Computed values

* ZrO₂ (monoclinic, P21/c), epitaxially strained to the (001) plane of the polar phase at +2% biaxial strain, in its own lowest-energy orientation: r2SCAN (remark: not checked against measurements) mean static dielectric constant at fixed strain 20.0, static out-of-plane κ at fixed strain, long and twofold axes in the film plane 22.6, average ion-clamped dielectric constant ε∞ 4.84, smallest principal component of the clamped static dielectric tensor 16.8, intermediate principal clamped static permittivity ε^S 20.4, largest eigenvalue of the static dielectric tensor at fixed strain 22.7
* a (101) superlattice of rutile TiO2 and GeO2, 2 and 1 cation planes in turn, stress-free, space group P21/c, the ideal rutile cell's axes, single domain at 0 K and fixed strain: r²SCAN+rVV10 with PBEsol's Born charges and ε∞ (remark: this method missed its lab check; undoped rutile TiO2 comes out much too soft) avg. static dielectric constant κ 40.2, zero-frequency relative permittivity along the layer normal 35.2, static εr (E ∥ a) 36.0, zero-frequency dielectric constant for E ∥ b 47.8, static permittivity parallel to the c axis 36.7
* rutile TiO₂ with 1 Ti replaced by Mg and 1 oxygen vacancy in a supercell of 8 formula units, single-domain epitaxial (110) film at 0 K, biaxial strain of 0%, fixed cell, most stable of the arrangements tested, Cm phase, ideal rutile frame with a ≤ b: r²SCAN+rVV10 with PBEsol's Born charges and ε∞ (remark: this method missed its lab check; for one orientation of the dopants; the cell is polar, so this may be a frozen ferroelectric's response; undoped rutile TiO2 comes out much too soft) avg. static dielectric constant κ 78.9, out-of-plane ε(0) 69.2, static εr (E ∥ a) 69.2, zero-frequency dielectric constant for E ∥ b 69.2, static permittivity parallel to the c axis 98.3
* Ba-doped SrTiO₃ perovskite (3 Ba replacing Sr per 4 f.u.), lowest arrangement found, (001) film at +2% biaxial strain, space group Pmm2, pseudocubic axes a ≤ b, single domain at 0 K and fixed strain: r²SCAN+rVV10 with PBEsol's Born charges and ε∞ (remark: this method missed its lab check; for one orientation of the dopants; the cell is polar, so this may be a frozen ferroelectric's response; omits the quantum motion that keeps real SrTiO3 non-polar) avg. static dielectric constant κ 61.6, out-of-plane ε(0) 118, static εr (E ∥ a) 33.4, zero-frequency dielectric constant for E ∥ b 33.4, static permittivity parallel to the c axis 118
* nickel-doped ZrO₂ in the polar Pca2_1 phase, Ni on 3.12% of cation sites with compensating V_O on 1.56% of O sites, unstressed, disorder represented by a single Zr₃₁NiO₆₃ quasirandom cell: HSE06 mean static dielectric constant at fixed strain 24.4, εa at fixed strain (static, long axis) 20.6, ε22^S (static) 25.9, κ along the polar axis c (static, fixed strain) 26.5
* polar orthorhombic Hf₀.₅Zr₀.₅O₂ (space group 29) with a cation-site Ti fraction of 6.25%, (001) film, +2% epitaxial strain, one Hf₁₅Zr₁₅Ti₂O₆₄ SQS supercell: r²SCAN+rVV10 (remark: not checked against measurements) mean static dielectric constant at fixed strain 27.4, out-of-plane static dielectric constant at fixed strain 28.6, average ion-clamped dielectric constant ε∞ 4.98, εa at fixed strain (static, long axis) 22.1, ε22^S (static) 31.5, κ along the polar axis c (static, fixed strain) 28.6
* t-phase HfO₂ (space group P42/nmc) with 3.12 cation% Ti, unstressed, disorder represented by a single Hf₃₁TiO₆₄ quasirandom cell: r2SCAN (remark: the same calculation in r2SCAN+rVV10 missed its lab check; functionals disagree widely) mean static dielectric constant at fixed strain 110.6, smallest principal component of the clamped static dielectric tensor 17.1, intermediate principal clamped static permittivity ε^S 152.8, largest eigenvalue of the static dielectric tensor at fixed strain 161.8
* vacancy-compensated Gd-doped Hf₀.₅Zr₀.₅O₂ (monoclinic, P21/c) with 6.25% Gd on cation sites and 1.56% vacancies on O sites, on a (001) polar-phase template at -3% epitaxial strain, in its own energetically favored orientation, one Hf₁₅Zr₁₅Gd₂O₆₃ quasirandom configuration: PBEsol (remark: not checked against measurements) mean static dielectric constant at fixed strain 18.1, static ε^S33 in the film frame, long axis along the normal and twofold axis in the plane 15.8, average ion-clamped dielectric constant ε∞ 5.10, smallest principal component of the clamped static dielectric tensor 15.6, intermediate principal clamped static permittivity ε^S 18.8, largest eigenvalue of the static dielectric tensor at fixed strain 20.1
* gadolinium-doped tetragonal HfO₂ (space group P42/nmc) with Gd on 6.25% of its cation sites and compensating vacancies on 1.56% of its O sites, on a (111) polar-phase template at -1% epitaxial strain, in its own energetically favored orientation, one Hf₃₀Gd₂O₆₃ quasirandom configuration: r²SCAN+rVV10 (remark: this method missed its lab check; the tetragonal cell is distorted, and is tetragonal only on average) mean static dielectric constant at fixed strain 30.3, clamped out-of-plane static dielectric constant, with the fourfold axis tilted about 55° from the normal 28.2, smallest principal component of the clamped static dielectric tensor 20.8, intermediate principal clamped static permittivity ε^S 32.1, largest eigenvalue of the static dielectric tensor at fixed strain 38.1
* polar orthorhombic (Pca21) ZrO2 with Sc on 12.5% of the cation sites and compensating vacancies on 3.12% of the O sites, stress-free, one quasi-random Zr28Sc4O62 cell: HSE06 (remark: the polar phase is strongly distorted) mean static dielectric constant at fixed strain 28.6, εa at fixed strain (static, long axis) 20.8, ε22^S (static) 26.6, κ along the polar axis c (static, fixed strain) 38.6
* vacancy-compensated Y-doped Hf₀.₅Zr₀.₅O₂ (monoclinic, P21/c) with 6.25% Y on cation sites and 1.56% vacancies on O sites, on a (001) polar-phase template at -3% epitaxial strain, in its own energetically favored orientation, one Hf₁₅Zr₁₅Y₂O₆₃ quasirandom configuration: r2SCAN (remark: not checked against measurements) mean static dielectric constant at fixed strain 17.5, static ε^S33 in the film frame, long axis along the normal and twofold axis in the plane 15.4, average ion-clamped dielectric constant ε∞ 4.65, smallest principal component of the clamped static dielectric tensor 15.1, intermediate principal clamped static permittivity ε^S 18.2, largest eigenvalue of the static dielectric tensor at fixed strain 19.1
* anatase TiO2 with 2 Al for Ti and 1 O vacancy in 8 formula units, lowest arrangement found, stress-free, space group P-1, the ideal anatase cell's axes a ≤ b, single domain at 0 K and fixed strain: PBEsol (remark: the same calculation in r2SCAN+rVV10 missed its lab check; the anatase cell is partly reconstructed; a lower form of the anatase cell exists) avg. static dielectric constant κ 19.5, static εr (E ∥ a) 16.1, zero-frequency dielectric constant for E ∥ b 23.2, static permittivity parallel to the c axis 19.1
* t-phase Hf₀.₅Zr₀.₅O₂ (space group P42/nmc) with 6.25 cation% Ge, on a (111) polar-phase template at -3% epitaxial strain, in its own energetically favored orientation, one Hf₁₅Zr₁₅Ge₂O₆₄ quasirandom configuration: LDA (remark: the same calculation in r2SCAN+rVV10 missed its lab check; the tetragonal cell is distorted, and is tetragonal only on average) mean static dielectric constant at fixed strain 31.9, clamped out-of-plane static dielectric constant, with the fourfold axis tilted about 55° from the normal 37.3, smallest principal component of the clamped static dielectric tensor 18.5, intermediate principal clamped static permittivity ε^S 32.3, largest eigenvalue of the static dielectric tensor at fixed strain 44.8
* tetragonal (P42/nmc) ZrO2 with Gd on 12.5% of the cation sites and compensating vacancies on 3.12% of the O sites, clamped to the polar phase's (111) plane at +2% biaxial strain, in its own lowest orientation, one quasi-random Zr28Gd4O62 cell: r2SCAN (remark: the same calculation in r2SCAN+rVV10 missed its lab check; the tetragonal cell is distorted, and is tetragonal only on average) mean static dielectric constant at fixed strain 34.1, clamped out-of-plane static dielectric constant, with the fourfold axis tilted about 55° from the normal 26.5, smallest principal component of the clamped static dielectric tensor 24.1, intermediate principal clamped static permittivity ε^S 32.7, largest eigenvalue of the static dielectric tensor at fixed strain 45.5
* N-substituted CaTiO₃ perovskite (2 N replacing O, 1 O vacancy, 8-f.u. cell), lowest-energy config. found, stress = 0, SG P1, pseudocubic a ≤ b ≤ c, single domain, 0 K, const. strain: PBEsol (remark: the same calculation in r2SCAN+rVV10 missed its lab check; the cell is polar, so this may be a frozen ferroelectric's response; r2SCAN+rVV10 overestimates undoped CaTiO3's permittivity) avg. static dielectric constant κ 139, static εr (E ∥ a) 105, zero-frequency dielectric constant for E ∥ b 133, static permittivity parallel to the c axis 179
* gallium and scandium co-doped monoclinic ZrO₂ (P21/c) on 6.25% and 6.25% of cation sites respectively, with 3.12% of O sites vacant for charge compensation, unstressed, disorder represented by a single Zr₂₈Ga₂Sc₂O₆₂ quasirandom cell: r²SCAN+rVV10 mean static dielectric constant at fixed strain 19.6, smallest principal component of the clamped static dielectric tensor 16.8, intermediate principal clamped static permittivity ε^S 20.3, largest eigenvalue of the static dielectric tensor at fixed strain 21.6
* lanthanum and niobium co-doped tetragonal-phase ZrO₂ (P42/nmc), at 6.25% and 6.25% of cation sites, respectively, on a (001) polar-phase template at 0% epitaxial strain, in its own energetically favored orientation, one Zr₂₈La₂Nb₂O₆₄ quasirandom configuration: r2SCAN (remark: the same calculation in r2SCAN+rVV10 missed its lab check) mean static dielectric constant at fixed strain 53.6, clamped out-of-plane static dielectric constant with the c axis lying in the film plane 70.8, smallest principal component of the clamped static dielectric tensor 20.0, intermediate principal clamped static permittivity ε^S 65.3, largest eigenvalue of the static dielectric tensor at fixed strain 75.4
* polar orthorhombic (Pca21) HfO2 with Ca on 9.38% of the cation sites and compensating vacancies on 4.69% of the O sites, stress-free, one quasi-random Hf29Ca3O61 cell: PBEsol (remark: the polar phase is strongly distorted; a more distorted form of the stress-free polar phase is lower; linear only in small fields) mean static dielectric constant at fixed strain 26.1, εa at fixed strain (static, long axis) 21.4, ε22^S (static) 24.9, κ along the polar axis c (static, fixed strain) 31.9
* HfO₂ with the monoclinic P21/c structure and dual cation substitution by Al (6.25%) and Ta (6.25%), on a (001) polar-phase template at +2% epitaxial strain, in its own energetically favored orientation, one Hf₂₈Al₂Ta₂O₆₄ quasirandom configuration: LDA (remark: not checked against measurements) mean static dielectric constant at fixed strain 18.0, static out-of-plane κ at fixed strain, long and twofold axes in the film plane 20.4, average ion-clamped dielectric constant ε∞ 4.97, smallest principal component of the clamped static dielectric tensor 15.1, intermediate principal clamped static permittivity ε^S 18.3, largest eigenvalue of the static dielectric tensor at fixed strain 20.5
* perovskite SrTiO₃ with 1 Mg and 2 Nb both substituting for Ti per 8 formula units, lowest-energy config. found, stress = 0, SG P1, pseudocubic a ≤ b ≤ c, single domain, 0 K, const. strain: LDA (remark: the same calculation in r2SCAN+rVV10 missed its lab check; functionals disagree over twofold along one direction; the cell is polar, so this may be a frozen ferroelectric's response; omits the quantum motion that keeps real SrTiO3 non-polar) avg. static dielectric constant κ 231, static εr (E ∥ a) 304, zero-frequency dielectric constant for E ∥ b 320, static permittivity parallel to the c axis 68.7
* strontium-doped ZrO₂ in the polar Pca2_1 phase, Sr on 3.12% of cation sites with compensating V_O on 1.56% of O sites, (111) film, -3% epitaxial strain, one Zr₃₁SrO₆₃ SQS supercell: LDA (remark: not checked against measurements) mean static dielectric constant at fixed strain 24.6, out-of-plane static dielectric constant at fixed strain 26.1, average ion-clamped dielectric constant ε∞ 5.45, εa at fixed strain (static, long axis) 20.0, ε22^S (static) 24.0, κ along the polar axis c (static, fixed strain) 29.7
* tetragonal (P42/nmc) ZrO2 with Gd on 6.25% of the cation sites and compensating vacancies on 1.56% of the O sites, clamped to the polar phase's (001) plane at +2% biaxial strain, in its own lowest orientation, one quasi-random Zr30Gd2O63 cell: LDA (remark: the same calculation in r2SCAN+rVV10 missed its lab check; the tetragonal cell is distorted, and is tetragonal only on average; functionals disagree widely) mean static dielectric constant at fixed strain 52.0, clamped out-of-plane static dielectric constant with the c axis lying in the film plane 38.4, smallest principal component of the clamped static dielectric tensor 19.6, intermediate principal clamped static permittivity ε^S 31.7, largest eigenvalue of the static dielectric tensor at fixed strain 104.6
* monoclinic (P21/c) ZrO2 with Gd on 6.25% of the cation sites, Ce on 3.12% of the cation sites and compensating vacancies on 1.56% of the O sites, stress-free, one quasi-random Zr29Gd2CeO63 cell: PBEsol mean static dielectric constant at fixed strain 21.3, smallest principal component of the clamped static dielectric tensor 18.0, intermediate principal clamped static permittivity ε^S 22.2, largest eigenvalue of the static dielectric tensor at fixed strain 23.8
* Ga/F co-substituted tetragonal ZrO₂ of space group P42/nmc, with Ga on 12.5% of cation sites and F on 6.25% of anion sites, unstressed, disorder represented by a single Zr₂₈Ga₄O₆₀F₄ quasirandom cell: LDA (remark: the same calculation in r2SCAN+rVV10 missed its lab check; the tetragonal cell is distorted, and is tetragonal only on average) mean static dielectric constant at fixed strain 33.6, smallest principal component of the clamped static dielectric tensor 19.7, intermediate principal clamped static permittivity ε^S 39.5, largest eigenvalue of the static dielectric tensor at fixed strain 41.7
* tetragonal (P42/nmc) Hf0.5Zr0.5O2 with Tb on 12.5% of the cation sites and compensating vacancies on 3.12% of the O sites, stress-free, one quasi-random Hf14Zr14Tb4O62 cell: HSE06 (remark: the same calculation in r2SCAN+rVV10 missed its lab check; the tetragonal cell is distorted, and is tetragonal only on average; nearer to cubic than to tetragonal) mean static dielectric constant at fixed strain 30.2, smallest principal component of the clamped static dielectric tensor 25.5, intermediate principal clamped static permittivity ε^S 30.7, largest eigenvalue of the static dielectric tensor at fixed strain 34.4
* polar orthorhombic (Pca21) HfO2 with Al on 12.5% of the cation sites and compensating vacancies on 3.12% of the O sites, with the dopants filling adjacent cation planes in turn, normal to the polar phase's a axis, stress-free, Hf28Al4O62 cell: PBEsol mean static dielectric constant at fixed strain 24.7, εa at fixed strain (static, long axis) 19.2, ε22^S (static) 25.7, κ along the polar axis c (static, fixed strain) 29.3
* t-phase Hf₀.₅Zr₀.₅O₂ (space group P42/nmc) with 25 cation% Ce, unstressed, disorder represented by a single Hf₁₂Zr₁₂Ce₈O₆₄ quasirandom cell: HSE06 (remark: the same calculation in r2SCAN+rVV10 missed its lab check; the tetragonal cell is distorted, and is tetragonal only on average) mean static dielectric constant at fixed strain 44.9, smallest principal component of the clamped static dielectric tensor 22.9, intermediate principal clamped static permittivity ε^S 51.0, largest eigenvalue of the static dielectric tensor at fixed strain 60.8
* TiO₂/ZrO₂ superlattice (rutile phase, (100) stacking), 3 and 1 cation planes in turn, stress-free, space group P2, the ideal rutile cell's axes, single domain at 0 K and fixed strain: LDA (remark: the same calculation in r2SCAN+rVV10 missed its lab check; the cell is polar, so this may be a frozen ferroelectric's response; undoped rutile TiO2 comes out much too soft) avg. static dielectric constant κ 103, zero-frequency relative permittivity along the layer normal 77.2, static εr (E ∥ a) 77.2, zero-frequency dielectric constant for E ∥ b 88.5, static permittivity parallel to the c axis 143
* Ga/Cl co-substituted anatase TiO₂ with 2 Ga on the Ti sublattice and 2 Cl on the O sublattice per 8 f.u., lowest-energy arrangement identified, zero stress, space group P21, ideal anatase setting with a ≤ b, monodomain, clamped (constant-strain) response at 0 K: r²SCAN+rVV10 with PBEsol's Born charges and ε∞ (remark: this method missed its lab check; the anatase cell is probably only metastable) avg. static dielectric constant κ 24.6, static εr (E ∥ a) 30.0, zero-frequency dielectric constant for E ∥ b 30.0, static permittivity parallel to the c axis 13.8
* orthorhombic (oIII, Pca2_1) Hf₀.₅Zr₀.₅O₂ with 1.56% of its oxygen sites left vacant without charge compensation, (001) film, +2% epitaxial strain, one Hf₁₆Zr₁₆O₆₃ SQS supercell: r2SCAN (remark: not checked against measurements) mean static dielectric constant at fixed strain 26.2, out-of-plane static dielectric constant at fixed strain 26.9, average ion-clamped dielectric constant ε∞ 5.06, εa at fixed strain (static, long axis) 21.8, ε22^S (static) 30.0, κ along the polar axis c (static, fixed strain) 26.9
* vacancy-compensated Y-doped HfO₂ (monoclinic, P21/c) with 6.25% Y on cation sites and 1.56% vacancies on O sites, on a (001) polar-phase template at +2% epitaxial strain, in its own energetically favored orientation, one Hf₃₀Y₂O₆₃ quasirandom configuration: r2SCAN (remark: not checked against measurements) mean static dielectric constant at fixed strain 17.5, static out-of-plane κ at fixed strain, long and twofold axes in the film plane 19.7, average ion-clamped dielectric constant ε∞ 4.47, smallest principal component of the clamped static dielectric tensor 14.9, intermediate principal clamped static permittivity ε^S 17.9, largest eigenvalue of the static dielectric tensor at fixed strain 19.8
* tetragonal (P42/nmc) HfO2 with Y on 12.5% of the cation sites and Ta on 12.5% of the cation sites, stress-free, one quasi-random Hf24Y4Ta4O64 cell: r²SCAN+rVV10 (remark: this method missed its lab check; the tetragonal cell is distorted, and is tetragonal only on average; functionals disagree widely) mean static dielectric constant at fixed strain 41.4, smallest principal component of the clamped static dielectric tensor 24.7, intermediate principal clamped static permittivity ε^S 43.8, largest eigenvalue of the static dielectric tensor at fixed strain 55.8